compound; symmetry; system; functional; calculated E_g [eV]; experimental value
orthorhombic CO8Si2Sn; Imm2; -; mBJ; 4.02; -
orthorhombic K2NbO6Sb; Pmm2; -2% biaxial strain in the (100) plane; PBEsol; 1.04; -
rhombohedral FeIr; R-3m; +3% biaxial strain in the (0001) plane; PBEsol; 0.00; -
hexagonal AlP; P6_3mc; on the lattice of AlAs; GW (G0W0@PBE); 2.78; unstrained AlP (F-43m): band gap = 2.45 eV (300 K, indirect)